Calculated properties

rev-vdW-DF2 gives Mo(cyclo[CCHCHCHCHCH])(C6H6) adsorbed on Mo(110) precovered with 11.4 O per nm² (1.75 nm² cell) (remark: this method missed its lab check on clean surfaces; the layer rearranges into a higher form than its reference, and a lower one may exist; the layer has a lower arrangement that the search missed; it binds differently on the clean surface) a coverage-induced change in adsorption energy from the clean surface (positive if weaker) of 2.07 eV.